Computed values

Cu3O4Zn (Pm-3m, cubic); vdW-DF3-opt1 (remark: doubtful: the cell and its end members may not have kept one structure); mixing enthalpy with respect to Fm-3m ZnO and Fm-3m CuO 0.187 meV/atom
CuO4Zn3 (Pm-3m, cubic); rVV10 (remark: doubtful: the cell and its end members may not have kept one structure); mixing enthalpy with respect to Fm-3m ZnO and Fm-3m CuO -0.366 meV/atom